Computed values

Formula & Space group & Case & Functional & Remark & Result \\
\hline
L12 Ni₃Sn & - & substitutional Re impurity at the Sn site, 1/8 substitution & PBEsol & - & DOS within ~0.4 eV of E_F 0.668 states/eV per atom \\
rhombohedral BaPbZr₂O₆ & R3 & - & r²SCAN+rVV10 & - & electron band mass 1.29 m0 \\
monoclinic ScGaIn₆Al₂N₁₀ & C2 & - & r²SCAN+D3(BJ)+SOC & - & mean atomic volume 14 A^3/atom \\
CrB-type HfPt & - & neutral Pt on the Hf site, 24-atom supercell, Hf-rich conditions & mBEEF & doubtful: it includes the strain energy of another functional's geometry & E_form 4.8 eV \\